Calculated properties

With r2SCAN, we obtain for the Ta_Cu–Cl_Cu defect pair in cubic copper (Fm-3m) (108-site cell, d_pair = 2.48 Å, site-to-site distance 2.53 Å, 4 host neighbors in common) a shortest Cl-Cu distance of 2.54 Å and a displacement of Cl off the lattice site of 0.06 Å.